Calculated properties

Task: estimate the DFT-PBE result for rhombohedral double perovskite Ba2BiTaO6 (+2.4% biaxial strain in the (10-10) plane) (remark: doubtful: the cells may differ in a second way, such as a distortion that only some of them made, so their differences needn't come from the stated change).
Answer: E_strain 7.177 meV atom⁻¹ and average in-plane stress (tensile positive) 3.752 GPa

Q: What does MACE-MPA-0 (machine-learned potential) give for NiPtCd2Al8 in P2/m (+1.5% biaxial strain in the (001) plane)?
A: The E_strain is 3.410 meV atom⁻¹ and the average in-plane stress (tensile positive) is 1.983 GPa.

Q: What does rigid-ion Morse (force field) give for Mg3Mn4O7 in Immm (-3.6% biaxial strain in the (100) plane)?
A: The E_strain is 25.42 meV atom⁻¹ and the average in-plane stress (tensile positive) is -11.43 GPa.

Q: What does MACE-MPA-0 (machine-learned potential) give for W5Mo2 in Fmmm (+2.4% uniaxial strain along [010])?
A: The E_strain is 9.977 meV atom⁻¹ and the uniaxial normal stress (compression negative) is 8.265 GPa.